1. MnBO3 (C2/c): Boltzmann equation in r2SCAN+U (remark: without scattering by spins) maximum-to-minimum directional phonon thermal conductivity ratio at 300 K from r²SCAN+U 2.62, lattice thermal conductivity κl along the lowest-conductivity direction, calculated with r²SCAN+U at 300 K 7.98 W/m-K, r2SCAN+U BTE lattice thermal conductivity κ_lat at 300 K, averaged over x, y and z 15.49 W/m-K
2. O20 Sn1 Ti9 (#12): r2SCAN computed Kane energy at the minimum direct band gap 0.00 eV
3. Ge1 Ni1 O6 Te1 (#102), (1 1 0) slab: r2SCAN+U surface energy 1.27 J m⁻²
4. Ge1 Sc4 Se3 (#12): r2SCAN E_form -1.66 eV/atom
5. Ca1 Ga3 La1 O1 S6 (#4): r2SCAN+rVV10 ρ_calc 3.81 g/cm^3, formation energy ΔEcp relative to the most competing phases 3 meV per atom, cohesive energy per atom 4.76 eV/atom
6. Ba1 O10 W3 (#14): r2SCANh E_form -2.51 eV/atom
7. Nb1 Ni2 Sc1 Sn2 (#160): r2SCAN's bands fitted to HSE06's (with spin-orbit coupling) bandgap of the input band structure (HSE06 with SOC) 0.60 eV
8. SrAg4Si2 (Cmmm), (010) surface: r2SCAN surface energy 0.95 J m⁻²
9. As1 K1 Mg1 O4 (#148): r2SCAN magnetization M 0.00 μB per atom
10. Ag1 In1 S5 Zn3 (#1): r2SCAN lattice thermal conductivity along the a axis at 300 K from the Boltzmann transport equation with r2SCAN 4.31 W/m-K, b-axis κl at T = 300 K obtained by solving the BTE with the r²SCAN functional 3.73 W/m-K, lattice thermal conductivity along the c axis at 300 K (BTE, r2SCAN) 3.63 W/m-K, r2SCAN BTE mean free path Λ50 at 50% thermal conductivity accumulation at 300 K 188.5 nm, r2SCAN-BTE orientationally averaged lattice thermal conductivity at 300 K in the isotopically pure limit 3.91 W/m-K, τ_4ph⁻¹/τ_tot⁻¹ for heat-carrying modes (r2SCAN-BTE, T = 300 K) 20.7 %
11. Ca2 Cd5 (#72), (0 1 0) slab: r2SCAN work function 3.35 eV
12. Al10 Gd1 Ru2 (#63): r2SCAN maximum on-site magnetic moment 7.14 μ_B, volume magnetization μ0M 0.00 T, absolute spin polarisation at the Fermi level 0.00 %, magnetic energy difference ΔE = E_other − EFM (lowest-energy other order) -8 meV per magnetic atom
13. Bi2Te3-type In2Te3 (R-3m): rev-vdW-DF2 magnetization M 0.00 μB per atom
14. ZnSc2S4 (Fd-3m): derived from AMSET without the carriers' screening of phonons (r2SCAN's bands fitted to HSE06's, with spin-orbit coupling), and from the phonons' Boltzmann equation (r2SCAN+rVV10) maximum p-type thermoelectric figure of merit at 600 K (κL scaled from 300 K) 0.12
15. Cd1 Mg4 S5 (#160): r2SCAN+rVV10 κL along the highest-κ direction at 300 K (r2SCAN, BTE) 17.40 W/m-K
16. C1 Se1 Ti2 (#194): r2SCAN minimum over directions of the phonon-limited resistivity ρ at 300 K (r2SCAN, with SOC correction if any) 20.48 micro-ohm cm